| Crystal | Space group | Case | Functional | Remark | Result |
|---|---|---|---|---|---|
| cubic K2LiGaF6 | #225 | external pressure of 5 GPa | GLLB-SC | - | hole effective mass mh* harmonically averaged over directions 3.063 m_e |
| trigonal ordered In0.5Al0.5P0.5As0.5 | #156 | - | optB88-vdW | - | hole effective mass mh* harmonically averaged over directions 0.137 m_e; Hill-averaged shear modulus GH 33.35 GPa; aggregate Young's modulus Y (VRH) 84.87 GPa; single-crystal elastic constant C11 108.8 GPa; single-crystal elastic constant C12 42.14 GPa |
| orthorhombic Rb2CsNbO4 | #39 | - | LDA | - | hole effective mass mh* harmonically averaged over directions 2.815 m_e |
| ZrRuFeSi | F-43m | - | r²SCAN | - | hole effective mass mh* harmonically averaged over directions 0.279 m_e; Hill-averaged shear modulus GH 111.7 GPa; aggregate Young's modulus Y (VRH) 287.4 GPa; single-crystal elastic constant C11 403.5 GPa; single-crystal elastic constant C12 135.4 GPa |
| ScInSi2O7 | Imma | -3% biaxial strain in the (001) plane | GGA-PBEsol | doubtful | hole effective mass mh* harmonically averaged over directions 1.433 m_e |
| Zn2PN3 | Cmc21 | +1.2% uniaxial strain along [100] | GLLB-SC | - | hole effective mass mh* harmonically averaged over directions 0.873 m_e |
| tetragonal KSrAs | #129 | - | LAK | - | hole effective mass mh* harmonically averaged over directions 0.991 m_e; median photon energy of the optical transitions 3.897 eV |
| C18H15ClF3NO | P1 | - | r2SCAN+rVV10 | doubtful | hole effective mass mh* harmonically averaged over directions 5.116 m_e |